## WMoRh2 [Pmmm]
vdW-DF2 results
E_f: -0.15 eV atom⁻¹

## Pt₂GaSi [P4/mmm]
DFT (LDA) results
remark: doubtful: it includes the strain energy of another functional's geometry
E_f: -0.42 eV atom⁻¹

## ordered BiSbS₀.₅Te₂.₅ [R3m]
rVV10 results
E_f: -0.20 eV atom⁻¹

## ordered PtS₁.₂₅Te₀.₇₅ [P3m1]
r2SCAN+rVV10 results
E_f: -0.39 eV atom⁻¹

## Ag₃BiSe₄ [P4̄3m]
TPSS results
E_f: -0.02 eV atom⁻¹

## CaZnGa₂ [Cmcm]
DFT (r2SCAN) results
E_f: -0.41 eV atom⁻¹

## Zr2AgGa [P4/mmm]
AM05 results
E_f: -0.36 eV atom⁻¹

## PbCdSTe [Cm]
PET-MAD-S 1.6 (machine-learned potential) results
E_f: -0.55 eV atom⁻¹

## Sn₃PbGe₄Si₄ [P1]
LAK results
remark: doubtful: it includes the strain energy of another functional's geometry
E_f: 0.17 eV atom⁻¹

## TiTaNbAl [F4̄3m]
AM05 results
remark: doubtful: it includes the strain energy of another functional's geometry
E_f: -0.14 eV atom⁻¹

## VMo₄ [R3̄m]
PET-OMat-S (machine-learned potential) results
E_f: -0.08 eV atom⁻¹

## ordered CdSn₀.₅Si₀.₅As₂ [I4̄]
hybrid DFT (HSE06) results
E_f: -0.20 eV atom⁻¹

## Ba₂MnO₃ [Immm]
DFT-PBEsol results
E_f: -2.32 eV atom⁻¹

## Nb₃Pd₂ [I4/mmm]
TPSS results
remark: doubtful: it includes the strain energy of another functional's geometry
E_f: -0.24 eV atom⁻¹

## RbBr₂ [C2/m]
DFT-PBEsol results
E_f: -1.35 eV atom⁻¹

## RbCrSe₂ [R3m]
r2SCAN+rVV10 results
E_f: -0.97 eV atom⁻¹

## Y₃PSe₂ [P3̄m1]
PBEsol+SOC results
remark: doubtful: it includes the strain energy of another functional's geometry
E_f: -1.85 eV atom⁻¹

## MgYCu₂Si₂ [P3̄m1]
hybrid DFT (HSE06) results
remark: doubtful: it includes the strain energy of another functional's geometry
E_f: -0.48 eV atom⁻¹

## ordered CaHf₀.₅Zr₁.₅Ir₂ [C222]
DFT (LDA) results
remark: doubtful: it includes the strain energy of another functional's geometry
E_f: -0.67 eV atom⁻¹

## Cu2ZnI4 [I-42m]
DFT (LDA) results
E_f: -0.62 eV atom⁻¹

## HfS₂ [Pca2₁]
DFT-PBEsol results
E_f: -1.51 eV atom⁻¹

## Al3P2As [I-4m2]
SCAN+rVV10 results
E_f: -0.68 eV atom⁻¹

## RuRh2Ga3 [P4/mmm]
hybrid DFT (HSE06) results
E_f: -0.82 eV atom⁻¹

## BaPdPt₂O₆ [Cmmm]
MACE-MPA-0 (machine-learned potential) results
E_f: -1.08 eV atom⁻¹

## GaScAl2N4 [Cm]
RPA@r2SCAN results
E_f: -1.22 eV atom⁻¹

## AuAg [Pmmn]
r2SCAN+D3(BJ) results
remark: doubtful: it includes the strain energy of another functional's geometry
E_f: -0.05 eV atom⁻¹
experiment: Ag0.5Au0.5 (alloy, Fm-3m): formation enthalpy -0.95 kcal/mol (solid solution)

## Ti₃W₂ [R3̄m]
DFT (LDA) results
E_f: -0.04 eV atom⁻¹

## Nb₃SnS₇Se [P3m1]
PET-OMat-S (machine-learned potential) results
remark: doubtful: it includes the strain energy of another functional's geometry
E_f: -0.74 eV atom⁻¹

## VTi₃ [Fm3̄m]
DFT-PBEsol results
remark: doubtful
E_f: 0.11 eV atom⁻¹

## SrInN [P4/nmm]
PET-MAD-S 1.6 (machine-learned potential) results
E_f: -0.64 eV atom⁻¹

## LiHfRhSn [F4̄3m]
SCAN results
E_f: -0.88 eV atom⁻¹

## Hf₃V₃C₂N₄ [P3m1]
DFT (r2SCAN) results
E_f: -1.26 eV atom⁻¹